LAK predicts that Sc2Pd6B in Fm-3m, #225 has a DOS near E_F (about ±0.2 eV) of 0.686 states/eV per atom.
SCAN+rVV10 gives SnReS2Se2 in Pm, #6 (at a pressure of 4 GPa) a DOS near E_F (about ±0.2 eV) of 0.572 states/eV per atom.
r2SCAN+rVV10 predicts that NbS2 in R3m, #160 has a DOS near E_F (about ±0.2 eV) of 0.684 states/eV per atom.
PBEsol gives NiAg3InBi in P3m1 a DOS near E_F (about ±0.2 eV) of 0.418 states/eV per atom.
vdW-DF3-opt1 gives V2GaC in R-3m a DOS near E_F (about ±0.2 eV) of 0.605 states/eV per atom and a ⟨v_F⟩ of 3.221 10⁵ m/s.
r2SCAN gives NpOs2Si2 in I4/mmm, #139 a DOS near E_F (about ±0.2 eV) of 0.542 states/eV per atom, a spin polarization near the Fermi level of 14.28 % and a largest atomic spin magnetic moment of 3.571 Bohr magnetons.
r2SCAN gives Ir3AgCu4 in Cm (-1% biaxial strain in the (001) plane) a DOS near E_F (about ±0.2 eV) of 1.006 states/eV per atom, a strain energy E_s of 2.393 meV per atom and a mean in-plane stress σ_∥ (positive = tensile) of -2.987 GPa.
PBEsol predicts that CoNiCu4Al4 in Cm, #8 (at a pressure of 3 GPa) has a DOS near E_F (about ±0.2 eV) of 0.532 states/eV per atom.
r2SCAN gives SbAl4PAs4 in Imm2, #44 (at a pressure of 4 GPa) a DOS near E_F (about ±0.2 eV) of 0.253 states/eV per atom.
rev-vdW-DF2 predicts that NbPtS2Te2 in P2/m, #10 has a DOS near E_F (about ±0.2 eV) of 0.548 states/eV per atom.
LDA gives CsLiIrCl6 in P312 a DOS near E_F (about ±0.2 eV) of 0.848 states/eV per atom, a spin polarization near the Fermi level of -51.83 % and a largest atomic spin magnetic moment of 0.494 Bohr magnetons.
WC gives Ta3W3Mo2 in Immm (-1.2% uniaxial strain along [001]) a DOS near E_F (about ±0.2 eV) of 0.480 states/eV per atom.
OFR2 gives MnIr3 in Pm-3m, #221 a DOS near E_F (about ±0.2 eV) of 0.958 states/eV per atom, a ⟨v_F⟩ of 4.137 10⁵ m/s, a spin polarization near the Fermi level of 55.94 % and a largest atomic spin magnetic moment of 2.667 Bohr magnetons.
r2SCAN predicts that YPt2B2C in I4/mmm, #139 (under uniaxial strain of -2% in the [001] direction) has a DOS near E_F (about ±0.2 eV) of 0.333 states/eV per atom, a strain energy E_s of 5.175 meV per atom and a uniaxial stress (+ tensile, − compressive) of -6.188 GPa.
r2SCAN gives Sc4AlSeS2 in P2/m, #10 a DOS near E_F (about ±0.2 eV) of 0.412 states/eV per atom, a shear modulus (VRH average) of 50.71 GPa, a Hill-averaged Young's modulus of 126.6 GPa, a ν_VRH of 0.249, a longitudinal sound velocity v_l (polycrystalline) of 6.375 km s⁻¹ and a shear sound speed (polycrystalline) of 3.687 km s⁻¹.
MS-PBEl predicts that Cr3Si-type V3Pt ((001) in-plane biaxial strain of -2%) has a DOS near E_F (about ±0.2 eV) of 1.299 states/eV per atom.